Boltzmann equation in r2SCAN predicts that HgAg2GeTe3S (space group Cm, No. 8) has a mean fractional phonon linewidth at room temperature from r²SCAN Boltzmann transport calculations of 8.17 %. Boltzmann equation in r2SCAN+rVV10 gives Li2SrBr4 (space group C2/m) a mean fractional phonon linewidth at room temperature from r²SCAN Boltzmann transport calculations of 4.91 %. Boltzmann equation in r2SCAN predicts that VCa5O6 (space group C2/m, No. 12) has a mean fractional phonon linewidth at room temperature from r²SCAN Boltzmann transport calculations of 1.26 %. Boltzmann equation in r2SCAN gives Li2CaBr4 (space group C2/m) a mean fractional phonon linewidth at room temperature from r²SCAN Boltzmann transport calculations of 3.63 %. Boltzmann equation in r2SCAN predicts that Sn8Te7Se (space group R3m, No. 160) (temperature: 300) has a mean fractional phonon linewidth at room temperature from r²SCAN Boltzmann transport calculations of 3.68 %. Boltzmann equation in r2SCAN+rVV10 gives ZnCa4Se5 (space group R3m, No. 160) a mean fractional phonon linewidth at room temperature from r²SCAN Boltzmann transport calculations of 9.64 %. Boltzmann equation in r2SCAN+rVV10 predicts that SnInBr3 (space group R3c, No. 161) has a mean fractional phonon linewidth at room temperature from r²SCAN Boltzmann transport calculations of 48.37 %. Boltzmann equation in r2SCAN predicts that MoSc3N4 (space group P-1, No. 2) (temperature: 300, grain: 20) has a mean fractional phonon linewidth at room temperature from r²SCAN Boltzmann transport calculations of 0.70 %. Boltzmann equation in r2SCAN+rVV10 gives Sn8Te7S (space group R3m, No. 160) a mean fractional phonon linewidth at room temperature from r²SCAN Boltzmann transport calculations of 3.33 %. Boltzmann equation in r2SCAN+rVV10 gives Tl3AsS3 (space group R3m, No. 160) a mean fractional phonon linewidth at room temperature from r²SCAN Boltzmann transport calculations of 9.11 %. Boltzmann equation in r2SCAN gives lanthanum silver oxysulfide (space group P4/nmm, No. 129) a mean fractional phonon linewidth at room temperature from r²SCAN Boltzmann transport calculations of 13.03 %. Boltzmann equation in r2SCAN predicts that TlGaTe2 (space group I4/mcm) has a mean fractional phonon linewidth at room temperature from r²SCAN Boltzmann transport calculations of 17.88 %.